{"formula": "BaZnSn2F8", "sg": "P-1", "xc": "r2SCAN+rVV10", "EFG tensor eigenvalue Vzz for Ba [×10²¹ V/m²]": 7.77, "electric field gradient asymmetry η at the barium nucleus": 0.81, "abs(CQ) for Ba [MHz]": 44.4, "highest NQR transition frequency for Ba [MHz]": 24.5, "EFG tensor eigenvalue Vzz for Zn [×10²¹ V/m²]": 11.3, "electric field gradient asymmetry η at the zinc nucleus": 0.33}
{"formula": "Hg2Te2Cl", "sg": "P-1", "xc": "r2SCAN+rVV10", "EFG tensor eigenvalue Vzz for Cl [×10²¹ V/m²]": 4.08, "electric field gradient asymmetry η at the chlorine nucleus": 0.72, "abs(CQ) for Cl [MHz]": 8.06, "highest NQR transition frequency for Cl [MHz]": 4.37}
{"formula": "CdCoP2O7", "sg": "P1, no. 1", "xc": "r2SCAN+U", "EFG tensor eigenvalue Vzz for Cd [×10²¹ V/m²]": 13.3, "electric field gradient asymmetry η at the cadmium nucleus": 0.25, "EFG tensor eigenvalue Vzz for Co [×10²¹ V/m²]": 7.98, "electric field gradient asymmetry η at the cobalt nucleus": 0.91, "abs(CQ) for Co [MHz]": 81.1, "highest NQR transition frequency for Co [MHz]": 15.8}
{"formula": "C16H18Cu3N2O18P4", "sg": "P-1", "xc": "r2SCAN+rVV10", "EFG tensor eigenvalue Vzz for N [×10²¹ V/m²]": 1.75, "electric field gradient asymmetry η at the nitrogen nucleus": 0.17, "abs(CQ) for N [MHz]": 0.865, "highest NQR transition frequency for N [MHz]": 0.685}
{"formula": "TlAgTe", "sg": "Pnma, no. 62", "xc": "r2SCAN+rVV10", "EFG tensor eigenvalue Vzz for Tl [×10²¹ V/m²]": 3.11, "electric field gradient asymmetry η at the thallium nucleus": 0.65, "EFG tensor eigenvalue Vzz for Ag [×10²¹ V/m²]": 4.92, "electric field gradient asymmetry η at the silver nucleus": 0.22, "EFG tensor eigenvalue Vzz for Te [×10²¹ V/m²]": -7.96, "electric field gradient asymmetry η at the tellurium nucleus": 0.08}
{"formula": "CaAg2Au8", "sg": "C2/m, no. 12", "xc": "r²SCAN", "EFG tensor eigenvalue Vzz for Ca [×10²¹ V/m²]": 0.27, "electric field gradient asymmetry η at the calcium nucleus": 0.04, "abs(CQ) for Ca [MHz]": 0.267, "highest NQR transition frequency for Ca [MHz]": 0.057, "EFG tensor eigenvalue Vzz for Ag [×10²¹ V/m²]": -1.46, "electric field gradient asymmetry η at the silver nucleus": 0.44}
{"formula": "LaCo2SbN", "sg": "Cmcm", "xc": "r²SCAN", "EFG tensor eigenvalue Vzz for La [×10²¹ V/m²]": -9.38, "electric field gradient asymmetry η at the lanthanum nucleus": 0.68, "abs(CQ) for La [MHz]": 46.7, "highest NQR transition frequency for La [MHz]": 9.53, "EFG tensor eigenvalue Vzz for Co [×10²¹ V/m²]": 1.90, "electric field gradient asymmetry η at the cobalt nucleus": 0.37}
{"formula": "Zr3GaCN", "sg": "P-3m1, no. 164", "xc": "r²SCAN", "EFG tensor eigenvalue Vzz for Ga [×10²¹ V/m²]": -16.3, "electric field gradient asymmetry η at the gallium nucleus": 0.00, "abs(CQ) for Ga [MHz]": 67.4, "highest NQR transition frequency for Ga [MHz]": 33.7, "EFG tensor eigenvalue Vzz for C [×10²¹ V/m²]": 0.53, "electric field gradient asymmetry η at the carbon nucleus": 0.00}